tantalum cobalt phosphide TaCo2P2 in P-3m1, Te-on-P substitution, 1 out of 12
functional: GGA-PBEsol
substitution energy: 3.21 eV